DFT results

Within PBEsol, PbCu$_2$Te$_3$ [Cm, No. 8] is found to have a density of states within about 0.4 eV of the Fermi energy of 0.528 states/eV per atom and a maximum phonon frequency at Γ (simulation cell) of 185.8 cm^-1.
Within PBEsol, Zn$_2$Pb$_4$Se$_5$Te [P-3m1, No. 164] is found to have a density of states within about 0.4 eV of the Fermi energy of 0.087 states/eV per atom, a G$_{Hill}$ of 22.31 GPa, a VRH Young's modulus of 59.38 GPa, a C$_{11}$ of 79.18 GPa, a C$_{12}$ of 47.94 GPa and a C$_{13}$ of 45.39 GPa.
Within LDA, Co$_4$Ag$_3$Si$_4$ [I-43m, No. 217] is found to have a density of states within about 0.4 eV of the Fermi energy of 0.596 states/eV per atom.
Within BEEF-vdW, Pb$_2$GeSn [R-3m, No. 166] is found to have a density of states within about 0.4 eV of the Fermi energy of 0.288 states/eV per atom.
Within vdW-DF2, Nb3Ir [Pm-3n] is found to have a density of states within about 0.4 eV of the Fermi energy of 0.826 states/eV per atom.
Within LAK, Ag$_4$AuPd$_3$Sc$_4$ [Imm2, No. 44] is found to have a density of states within about 0.4 eV of the Fermi energy of 0.472 states/eV per atom.
ZnLaSr$_4$ [P4/mmm, No. 123] was studied in r2SCAN, where its density of states within about 0.4 eV of the Fermi energy equals 1.294 states/eV per atom.
GaAlZn$_4$La$_6$ [I4/mmm, No. 139] was studied in SCAN+rVV10, where its density of states within about 0.4 eV of the Fermi energy equals 0.860 states/eV per atom.
Within PBEsol, SnIn$_2$Pd$_9$ [P-3m1, No. 164] is found to have a density of states within about 0.4 eV of the Fermi energy of 0.693 states/eV per atom, a G$_{Hill}$ of 50.50 GPa, a VRH Young's modulus of 138.2 GPa, a maximum phonon frequency at Γ (simulation cell) of 205.4 cm^-1, an alloy formation enthalpy from the Pm-3m parent compounds Pd$_3$Sn and Pd$_3$In of 0.964 meV atom⁻¹ and a ν$_{VRH}$ of 0.368.
Sn$_3$TiSe$_8$ [P2/m, No. 10] (uniaxially strained by +3.6% along [100]) was studied in r2SCAN, where its density of states within about 0.4 eV of the Fermi energy equals 0.228 states/eV per atom.
SnAu$_3$Sb$_2$ [Fmmm, No. 69] was studied in PBEsol, where its density of states within about 0.4 eV of the Fermi energy equals 0.458 states/eV per atom.
Within BEEF-vdW, W$_3$NbS$_8$ [R-3m, No. 166] is found to have a density of states within about 0.4 eV of the Fermi energy of 0.408 states/eV per atom, a G$_{Hill}$ of 22.83 GPa, a VRH Young's modulus of 54.61 GPa, a C$_{11}$ of 152.4 GPa, a C$_{12}$ of 5.94 GPa and a C$_{13}$ of 7.85 GPa.